Calculated properties

BaSrZr2O6 in P4/mmm, no. 123, P4/mmm ordering, 33% unlike pairs by PW91 (remark: doubtful: it includes the strain energy of another functional's geometry) → total energy with respect to the Imm2-ordered phase 9.420 meV per atom
TiReS2Se2 in P3m1, no. 156, using the SnReS2Se2 cell parameters by DFT-LDA → magnetic moment 0.00 Bohr magnetons per atom
Ta6NbC7 in R-3m, no. 166, under 3 GPa by GGA-PBEsol → volume per atom 10.9 A^3/atom
Cu5F3Cl2 in R-3m, no. 166, under 3 GPa by r²SCAN → lattice parameter along the a axis 3.513 Å, cell parameter along the c axis 35.05 Å, ρ 5.927 g/cc, average distance from each atom to its closest neighbor 2.303 Å, mean distance d_avg of the 6 nearest atoms from the Cu site 2.347 Å
HfZrO4 in P-4m2, no. 115, uniaxial [001] strain of +1.6% by GGA-PBEsol → static relative permittivity 66.1 [expt.: Hf0.5Zr0.5O2 (alloy, mixed orthorhombic/tetragonal): static permittivity 61 (298 K, 10 nm ALD film, oxygen-deficient (0.1 s ozone dose), 1 kHz, zero bias, small-signal capacitance)]
InGa5Al2Se8 in P3m1, no. 156, (0001)-plane biaxial strain: -1.5% by PBE+D3(BJ) → lattice parameter along the a axis 3.738 Å, cell parameter along the c axis 32.54 Å, ρ 4.847 g/cc, average distance from each atom to its closest neighbor 2.481 Å, smallest first-neighbour distance of gallium 2.450 Å, largest Ga–ligand distance in the first coordination shell 2.609 Å
AgLi3Se2 in R-3m by GGA-PBE (remark: without LO-TO splitting) → top zone-centre optical mode 435 cm^-1
In2Ga2SeTe3 in Fmm2, no. 42, (001)-plane biaxial strain: +2.4% by GGA-PBE → volume per atom 31.3 A^3/atom
Hg2NBr in R3m, no. 160, under 4 GPa by PBE+D3(BJ) → volume per atom 22.3 A^3/atom
Cs2TiCl6 in Fm-3m by MACE-MPA-0 (machine-learned potential) → B_0 7 GPa
HfTiO4 in Pmmm, no. 47, uniaxial [010] strain of +1.5% by r²SCAN (remark: doubtful) → average electron effective mass 1.06 m₀
HfZr3Au6In6 in I-42m by GGA-PBE → calculated band gap 0.00 eV